weberite-type Ag2NiAlF7: theory against experiment

Net moment: expt.: 0.00755 μB (saturation moment per atom, spontaneous moment, extrapolated to 0 K, magnetisation) | calculated: PBE+U 0 μB/atom; DFT (r2SCAN) 0 μB/atom; r2SCAN+U 0 μB/atom